clean (111) surface of platinum, reaction Mo(NMe2)4 → C8H23MoN4* + H* (by C-H scission; Mo(NMe2)4 = tetrakis(dimethylamido)molybdenum), 1.07 nm² cell / optB88-vdW//r²SCAN+rVV10 (remark: r2SCAN+rVV10 missed its lab check on barriers) / ΔE‡ (from the adsorbed state) 0.83 eV
H-passivated Ge(110), reaction AsH3(g) + H* → AsH2* + H2(g) (exchange with a surface group; the two bonds swap partners) at a surface Ge atom, 1.36 nm² cell / HSE06-D3(BJ)//r²SCAN+rVV10 (remark: not checked against measurements) / transition-state energy relative to the adsorbed state 1.92 eV / ΔETS with reactants at infinite separation as reference 1.70 eV / barrier for the back reaction of the adsorbed products 2.36 eV / overall activation energy, largest rise from any state to a later one, with desorption included 1.92 eV
clean (111) surface of copper, reaction C2H5* + H2 → C2H6 + H* at a full inhibitor layer of iodoethane (bound by EtI → C2H5* + I*; 2.7 per nm²), 1.48 nm² cell / rev-vdW-DF2//r²SCAN+rVV10 (remark: r2SCAN+rVV10 missed its lab check on layers' densities and losses) / ΔE‡ (from the adsorbed state) 0.73 eV / ΔE‡ relative to the separated reactants 0.68 eV / largest Ea from a path minimum 0.65 eV / reaction energy from the separated reactants to the adsorbed products -1.29 eV / ΔE, separated reactants → separated products -0.98 eV / ΔE_des (gaseous product) 0.30 eV
TiN(111), with a full layer of O in the places of the next N, and H on one O in three, reaction O-H* + Ta(NMe2)5 → O-Ta(NMe2)4* + HNMe2 (Ta(NMe2)5 = pentakis(dimethylamido)tantalum), 0.93 nm² cell / r²SCAN+rVV10 (remark: this method missed its lab check on barriers; from a constrained structure, not a true saddle) / ΔE‡ (from the adsorbed state) 1.46 eV / ΔE‡ relative to the separated reactants 0.34 eV
a-Si:H with 10 at.% H (H12Si108 model), reaction Si-Si + HF → Si-F + H-Si of one molecule with one Si-Si bond, at one 2.37 Å bond picked as typical, with the attacked Si bonded to 4 Si, and the leaving Si to 4 Si at angles of 90°, 96° and 116° to the bond / rev-vdW-DF2 on r²SCAN+rVV10 geometries (remark: barely checked against measurements; a learned potential made the glass; probably about 0.2 eV too low, to judge by coupled cluster on molecules; the highest of 2 saddles) / ΔE‡ relative to the molecule's lowest minimum beside the bond 0.23 eV
clean TiSi2(001) with the C54 structure, reaction HfCp(NMe2)3 → Hf(NMe2)3* + C5H5* (HfCp(NMe2)3 = (cyclopentadienyl)tris(dimethylamido)hafnium), 1.57 nm² cell / r²SCAN+rVV10 (remark: this method missed its lab check on barriers; a higher saddle may lie on the way; the adsorbed molecule has a nearly broken bond; the slab has a lower form) / ΔE‡ (from the adsorbed state) 0.51 eV
Si(001)-(2×1) with SB steps having rebonded edges and H passivation away from the reaction site, reaction SiH3CH3(g) → SiH2CH3* + H* (dissociative adsorption) at two neighbouring rebonded atoms at a step's foot (bare Ge and bare Ge), 4.73 nm² cell / HSE06-D3(BJ)//r²SCAN+rVV10 (remark: r2SCAN+rVV10 missed its lab check on barriers) / transition-state energy relative to the adsorbed state 0.25 eV / ΔETS with reactants at infinite separation as reference -0.35 eV / activation energy for the back reaction 1.84 eV
InGaZnO4 in the amorphous state, reaction Ga-O + H2 → Ga-H + H-O of one molecule with one Ga-O bond, at one 1.89 Å bond picked for a low transition state, with the attacked Ga bonded to 5 O, and the leaving O to 2 Ga and 1 Zn at angles of 96° and 149° to the bond / r²SCAN+rVV10 (remark: barely checked against measurements; a learned potential made the glass; other bonds change too; probably about 0.2 eV too low, to judge by coupled cluster on molecules; the search is unsure in glasses with a metal; reducing the cations instead may be far more favourable; includes the molecule's move from another atom, where it may react more easily; the attacked bond doesn't fully break) / ΔE‡ relative to the molecule's lowest minimum beside the bond 0.11 eV
SiO2(101) surface in the α-cristobalite phase with a silanol number of 4.9 OH/nm² (single silanols), etch step (*O)Si(OH)3 + H2O(g) + NH3(g) → *OH + NH3(g) + Si(OH)4(g) (H2O breaking the last Si-O back bond, with NH3 as the proton's relay; once the site has reacted with 2 H2O), 1.63 nm² cell / r²SCAN+rVV10 (remark: this method missed its lab check on barriers) / intrinsic activation barrier (referenced to the adsorbed reactants) 1.09 eV / saddle-point energy relative to the separated-reactant asymptote -0.25 eV / energy barrier for the reverse reaction, starting from an intermediate 0.86 eV / overall activation energy (maximum energy rise from any state to any later state, desorption included) 2.04 eV
(110)-oriented silicon terminated with one hydrogen per topmost surface atom, reaction PH2(tBu) → PH(tBu)* + H* (opening one of the surface's Si-Si bonds; PH2(tBu) = (tert-butyl)phosphine), 1.25 nm² cell / r²SCAN+rVV10 (remark: this method missed its lab check on barriers) / ΔE‡ (from the adsorbed state) 1.58 eV / ΔE‡ relative to the separated reactants 1.29 eV
bare GaN(10-10), etch step *NH + HF(g) → F (on 1 Ga) + *NH-H (HF splitting its H-F bond; once the site has reacted with 1 HF), 0.99 nm² cell / RPBE//r²SCAN+rVV10 (remark: not checked against measurements; a higher saddle may lie on the way) / intrinsic activation barrier (referenced to the adsorbed reactants) 0.92 eV / saddle-point energy relative to the separated-reactant asymptote 0.26 eV / energy barrier for the reverse reaction 1.21 eV
OH-terminated amorphous Al2O3 (7.2 OH nm⁻²), reaction O-H* + SiMe2(nOct)(NMe2) → O-SiMe2(nOct)* + HNMe2 (SiMe2(nOct)(NMe2) = (dimethylamino)dimethyl(octyl)silane), 2.22 nm² cell / HSE06-D3(BJ)//r²SCAN+rVV10 (remark: r2SCAN+rVV10 missed its lab check on barriers; a lower path may exist; crowded by its periodic images; one patch of a glass that a learned potential made; the slab has a lower form) / ΔE‡ (from the adsorbed state) 1.17 eV